Computed values

compound	symmetry	system	method	density of states within about 0.2 eV of the Fermi energy [states/eV per atom]
MoIr4Al3 intermetallic	P4/mmm, tetragonal	-	r2SCAN+rVV10	0.659
V2NiSi2 (vanadium nickel silicide)	Immm, orthorhombic	at the lattice parameters of Nb2NiSi2	optPBE-vdW	0.631
VW3CN3	Amm2, orthorhombic	-	r²SCAN	0.408
BaRhGeSi2	I4mm, tetragonal	-	SCAN+rVV10	0.376